compound & case & theory & remark & A$_{iso}$(⁶⁷Zn) [MHz] & smallest-magnitude ⁶⁷Zn A-tensor principal component [MHz] & ⁶⁷Zn hyperfine principal value (intermediate in magnitude) [MHz] & principal value of A(⁶⁷Zn) with the largest magnitude [MHz] \\
\hline
amorphous oxide of Ga and Zn in the atomic ratio 1:5 & Zn atom (neighbours O at 1.94, 1.95, 1.98 and 2.00 Å; nearest metal Zn at 2.70 Å; 4.2 Å from the defect) at an O vacancy (charge +1; the missing O was bonded to 2 Ga and 1 Zn; nearest metals Ga at 1.4 Å, Ga at 1.7 Å, Zn at 2.6 Å, Zn at 3.1 Å and Zn at 3.2 Å) & r²SCAN & not checked against measurements; a learned potential made the glass; the structure isn't a minimum in HSE06; the isotropic part lacks core polarization; this form is never the stable one in HSE06 & 6.5 & 4.4 & 5.2 & 9.8 \\
InGaZnO$_{4}$ in the amorphous phase & Zn atom (neighbours O at 1.91, 1.95, 1.98 and 2.02 Å; H at 1.76 Å; nearest metal Zn at 2.89 Å; 1.76 Å from the defect) at interstitial H (charge 0; as H on metal; nearest metals Zn at 1.8 Å, Zn at 2.4 Å, Ga at 2.4 Å, In at 2.5 Å and In at 2.9 Å) & LAK on r2SCAN geometries & a learned potential made the glass; the isotropic part lacks core polarization; this form is never the stable one in HSE06 & -57.4 & -38.2 & -59.7 & -74.2 \\